First-principles data

[ωB97M-V//ωB97X-D3(BJ)] gaseous RuH(iPr-amd)(CO)2, name: dicarbonyl(N,N'-diisopropylacetamidinato)hydridoruthenium: Ru 4d share of the extra electron's orbital in the relaxed anion = 40 %, C 2p share of the extra electron's orbital in the relaxed anion = 22 %, C 2s share of the extra electron's orbital in the relaxed anion = 14 %, O 2p share of the extra electron's orbital in the relaxed anion = 8 %, share of the extra electron's orbital in the relaxed anion that lies outside the free atoms' occupied shells = 11 %, root-mean-square radius of the extra electron's orbital in the relaxed anion = 1.9 Å